We ran r2SCAN+rVV10 on wurtzite BeO doped with 33.3% Zn on the cation sites (0 GPa, Be32Zn16O48 quasirandom supercell, single configuration) and found that its mean Bader charge on Zn atoms is 1.28 e. When wurtzite ZnO doped with 8.33% Co on the cation sites (0 GPa, Zn44Co4O48 quasirandom supercell, single configuration) is calculated with r2SCAN+rVV10, the mean Bader charge on Zn atoms is 1.29 e, the mean Bader charge on Co atoms is 1.28 e and the mean Bader charge on O atoms is -1.29 e. When wurtzite ZnO alloyed with Na and In at 16.7% and 16.7% of the cation sites, respectively (0 GPa, Zn32Na8In8O48 quasirandom supercell, single configuration) is calculated with r2SCAN+rVV10, the mean Bader charge on Zn atoms is 1.28 e, the mean Bader charge on Na atoms is 0.86 e, the mean Bader charge on In atoms is 1.83 e and the mean Bader charge on O atoms is -1.30 e. We ran r2SCAN+rVV10 on ZnO with 8.33% cation-site Be doping in the layered-hexagonal (h-BN-type) phase, layers held planar (epitaxial constraint: wurtzite-phase (0001), biaxial strain -2%, single quasirandom configuration, Zn44Be4O48) and found that its mean Bader charge on Zn atoms is 1.29 e, its mean Bader charge on Be atoms is 1.75 e and its mean Bader charge on O atoms is -1.33 e.